Computed values

Q: What does transition-state theory on ωB97M-V//r2SCAN+rVV10 give for the reaction [C7H8N]* + HfCl4 → Cl* + [C7H8N]HfCl3 at a full inhibitor layer of p-toluidine (bound by toluidine + OH* → C7H8N* + H2O; 4.2 per nm²) on a-HfO2 (6.7 OH/nm²) (1.19 nm² cell, gas at 10 Pa) (remark: not checked against measurements; an unconfirmed saddle; one patch of a glass that a learned potential made; with estimated vibrations)?
A: The Ea(from adsorbed state, 250 °C) in the Arrhenius rate law is 1.04 eV, the log k (base 10, k in s⁻¹) for the surface reaction from the adsorbed state at 250 °C is 1.1, the log10(k_−1/s⁻¹) for the reverse step at 250 °C is 4.5 and the log10 of the reactive uptake coefficient at 250 °C is -12.2.

Task: estimate the optB88-vdW//r2SCAN+rVV10 result for the reaction N-H* + Ru(dmbd)(CO)3 → N-Ru(CO)3(dmbd·H)* (Ru(dmbd)(CO)3 = tricarbonyl(2,3-dimethylbutadiene)ruthenium) on TiN(111), with a full layer of NH in the places of the next N (0.93 nm² cell) (remark: r2SCAN+rVV10 missed its lab check on barriers; a structure isn't fully relaxed; crowded by its periodic images; the path was followed in a higher electronic state).
Answer: surface reaction barrier starting from the adsorbed state 2.06 eV and energy of the transition state with respect to the separated reactants 1.29 eV

Task: estimate the transition-state theory on optB88-vdW//r2SCAN+rVV10 result for the reaction N-H* + RuCp2 → N-Ru(C5H5)* + CpH (RuCp2 = bis(cyclopentadienyl)ruthenium) on β-Si3N4(0001) with 6.0 Si-H and 6.0 NH per nm² (1.50 nm² cell, gas at 10 Pa) (remark: r2SCAN+rVV10 missed its lab check on sticking probabilities; other bonds change too; with estimated vibrations).
Answer: log10 of the net turnover frequency in s⁻¹ at 150 °C, neglecting competing reactions -26.4, log10 of the net turnover frequency in s⁻¹ at 250 °C, neglecting competing reactions -21.4, log10 of the net turnover frequency in s⁻¹ at 350 °C, neglecting competing reactions -17.9 and log10 of the net turnover frequency in s⁻¹ at 450 °C, neglecting competing reactions -15.4

Q: What does transition-state theory on ωB97M-V//r2SCAN+rVV10 give for HfCl4 adsorbed on a full inhibitor layer of (tert-butyl)(dimethylamino)dimethylsilane (bound by SiMe2(tBu)(NMe2) + H* → SiC6H15* + C2H7N; 2.1 per nm²) on a-SiO2 (4.1 OH/nm²) (1.45 nm² cell, gas at 10 Pa) (remark: not checked against measurements; one patch of a glass that a learned potential made; the slab has a lower form; with estimated vibrations)?
A: The log10(θ) at adsorption-desorption equilibrium for the intact molecule, 250 °C, reactions ignored is -4.3.

Task: estimate the transition-state theory on optB88-vdW//r2SCAN+rVV10 result for the reaction Ru(tmm)(CO)3 → C7H5O3Ru* + H* (by C-H scission; Ru(tmm)(CO)3 = tricarbonyl(trimethylenemethane)ruthenium) at a full inhibitor layer of dichlorodimethylsilane (bound by SiMe2Cl2 → SiC2H5Cl2* + ½ H2; 2.5 per nm²) on bare Ru(0001) (1.57 nm² cell, gas at 10 Pa) (remark: not checked against measurements; a higher saddle may lie on the way; an unconfirmed saddle; may include the layer's own decomposition; other bonds change too; the true top may be higher; with estimated vibrations).
Answer: log10 of the net turnover frequency in s⁻¹ at 150 °C, neglecting competing reactions 4.2, log10 of the net turnover frequency in s⁻¹ at 250 °C, neglecting competing reactions 4.2 and log10 of the net turnover frequency in s⁻¹ at 350 °C, neglecting competing reactions 4.1

Task: estimate the transition-state theory on r2SCAN+rVV10 result for the reaction CoCp(CO)2 → Co(CO)2* + C5H5* (CoCp(CO)2 = dicarbonyl(cyclopentadienyl)cobalt) on bare Cu(111) (0.88 nm² cell, gas at 10 Pa) (remark: this method missed its lab check on sticking probabilities; a lower path may exist; a structure isn't fully relaxed; its electronic state is in doubt; the path was followed in a higher electronic state; the saddle may be that of another motion; with estimated vibrations).
Answer: log10 of the prefactor of the reaction from the adsorbed state in s⁻¹ at 250 °C 13.1 and log k (base 10, k in s⁻¹) for the surface reaction from the adsorbed state at 250 °C 7.3

Q: What does transition-state theory on r2SCAN+rVV10 give for the reaction MoO2Cl2 → MoO2Cl* + Cl* at a full inhibitor layer of aniline (bound by aniline → C6H6N* + ½ H2; 2.7 per nm²), less one molecule per cell, on bare tungsten(110) (1.48 nm² cell, gas at 10 Pa) (remark: not checked against measurements; with estimated vibrations)?
A: The log10 of the prefactor of the reaction from the adsorbed state in s⁻¹ at 400 °C is 13.2 and the log k (base 10, k in s⁻¹) for the surface reaction from the adsorbed state at 400 °C is 9.6.

Task: estimate the rev-vdW-DF2//r2SCAN+rVV10 result for MoO2Cl2 adsorbed on a full inhibitor layer of trimethoxy(phenyl)silane (bound by SiPh(OMe)3 + H* → SiC8H11O2* + CH4O; 1.8 per nm²) on a-Al2O3 (7.2 OH/nm²) (1.11 nm² cell) (remark: not checked against measurements; one patch of a glass that a learned potential made; the slab has a lower form).
Answer: molecular ΔE_ads (negative for binding) -0.53 eV

Task: estimate the transition-state theory on optB88-vdW//r2SCAN+rVV10 result for MoCl5 adsorbed on a full inhibitor layer of butyltrihydroxysilane (bound by Si(nBu)(OH)3 → SiC4H11O3* + ½ H2; 5.2 per nm²), less one molecule per cell, on bare molybdenum(110) (1.54 nm² cell, gas at 10 Pa) (remark: not checked against measurements; each molecule is taken to wait as the bound ion; the adsorbed precursor is ionized, so this holds only at about one per cell; the reference layer relaxed to a lower form; with estimated vibrations).
Answer: log10(θ) at adsorption-desorption equilibrium for the intact molecule, 400 °C, reactions ignored -0.9

Q: What does transition-state theory on optB88-vdW//r2SCAN+rVV10 give for MoCl5 adsorbed on (110)-oriented silicon terminated with one hydrogen per topmost surface atom (1.25 nm² cell) (remark: not checked against measurements)?
A: The Arrhenius activation energy of molecular desorption at 250 °C is 0.53 eV, the base-10 logarithm of the rate constant for desorption of the intact molecule in s⁻¹ at 150 °C is 10.3, the base-10 logarithm of the rate constant for desorption of the intact molecule in s⁻¹ at 250 °C is 11.5, the base-10 logarithm of the rate constant for desorption of the intact molecule in s⁻¹ at 350 °C is 12.3 and the base-10 logarithm of the rate constant for desorption of the intact molecule in s⁻¹ at 450 °C is 12.9.

Q: What does transition-state theory on optB88-vdW//r2SCAN+rVV10 give for H2 adsorbed on a full inhibitor layer of acetylacetone (enol) (bound by Hacac + OH* → C5H7O2* + H2O; 2.5 per nm²) on OH-terminated disordered RuO2 layer on Ru(0001) at 3.8 OH/nm², modelling native ruthenium oxide (1.57 nm² cell, gas at 10 Pa) (remark: r2SCAN+rVV10 missed its lab check on layers' densities and losses; its electronic state is in doubt; may be too slow, as its settled product isn't used; one patch of a glass that a learned potential made)?
A: The log10(θ) at adsorption-desorption equilibrium for the intact molecule, 250 °C, reactions ignored is -7.2.

Q: What does transition-state theory on rev-vdW-DF2//r2SCAN+rVV10 (no better than guessing on published processes) give for the initial uptake of bis(cyclopentadienyl)ruthenium with no inhibitor on TiN(111), with a full layer of NH in the places of the next N versus amorphous SiO2 with 4.1 OH per nm² (precursor at 10 Pa) (remark: this method missed its lab check on sticking probabilities; first steps on ideal surfaces, not a film's selectivity; one patch of a glass that a learned potential made; the slab has a lower form; this approach missed its lab check on selectivity)?
A: The log10 of the uptake rate on NH-covered TiN over that on SiO2 at 150 °C is -14.7, the log10 of the uptake rate on NH-covered TiN over that on SiO2 at 250 °C is -12.6 and the log10 of the uptake rate on NH-covered TiN over that on SiO2 at 350 °C is -11.1.

Q: What does optB88-vdW//r2SCAN+rVV10 give for the reaction [C5H7O2]* + CoCp(CO)2 → [C5H7O2]Co(C5H5)(CO)* + CO (CoCp(CO)2 = dicarbonyl(cyclopentadienyl)cobalt) at a full inhibitor layer of acetylacetone (enol) (bound by Hacac → C5H7O2* + ½ H2; 2.7 per nm²), less one molecule per cell, on bare Co(0001) (1.47 nm² cell) (remark: not checked against measurements; from a constrained structure, not a true saddle)?
A: The energy of the transition state with respect to the separated reactants is -1.01 eV and the surface reaction barrier starting from the adsorbed state is 1.09 eV.